Computed values

CaScSb₂ in I4/mmm, No. 139 | PET-OMat-S (machine-learned potential) | cell volume per atom 28.6 Å³/atom